Computed values

* NbSi2Ti3 [Fmm2, no. 42]: vdW-DF-cx (remark: doubtful: it includes the strain energy of another functional's geometry) excess enthalpy over a mechanical mixture of I4/mcm Ti2Si and I4/mcm Nb2Si -22.00 meV per atom